anti-NiAs-type rhodium monoboride | r2SCAN meta-GGA | rigidity modulus 114 GPa | Young's modulus 304 GPa
PbTl (P6_3/mmc, hexagonal) | r2SCAN meta-GGA | rigidity modulus 6 GPa | Young's modulus 16 GPa
Pt5SbTe2 (I4/mmm) | r²SCAN+D4 | rigidity modulus 19 GPa | Young's modulus 52 GPa
ZrNbTe (P4/nmm) | r²SCAN+D4 | rigidity modulus 32 GPa | Young's modulus 79 GPa